1. Zr4CoAg (space group P4/mmm, No. 123): r2SCAN+rVV10 density of states within about 0.4 eV of the Fermi level 0.656 states/eV per atom, spin polarisation near the Fermi level -2.94 %, largest spin moment on one atom 1.509 μB
2. TiRhCu4 (space group F-43m, No. 216), niobium-for-titanium substitution, on 1 of 4 sublattice sites: r2SCAN+SOC density of states within about 0.4 eV of the Fermi level 0.562 states/eV per atom
3. Sn2Pt3S3Se7 (space group P3m1), Cr substituting for Sn (next to 6 Se), 1 in 6: TM density of states within about 0.4 eV of the Fermi level 0.195 states/eV per atom, spin polarisation near the Fermi level 11.07 %, net spin moment of the cell 2.894 μB, largest spin moment on one atom 2.874 μB
4. B1 zirconium nitride, ruthenium-for-zirconium substitution, doped with 3.7% ruthenium: mBEEF density of states within about 0.4 eV of the Fermi level 0.321 states/eV per atom
5. Ti6Cu4In3Pb3 (space group Amm2, No. 38): HISS density of states within about 0.4 eV of the Fermi level 0.362 states/eV per atom
6. Tl2TcF6 (space group P-3m1), Hg substituting for Tl, 1 in 6: DFT-PBEsol (remark: doubtful: the average over energy may be far from the value at the Fermi level itself, and can even change the other way) density of states within about 0.4 eV of the Fermi level 0.923 states/eV per atom
7. MAX-phase V2GaC, lithium-for-vanadium substitution, on 1 of 16 sublattice sites: BEEF-vdW density of states within about 0.4 eV of the Fermi level 0.584 states/eV per atom
8. Cu6ZnGa (space group P-6m2, No. 187): DFT (r2SCAN) density of states within about 0.4 eV of the Fermi level 0.280 states/eV per atom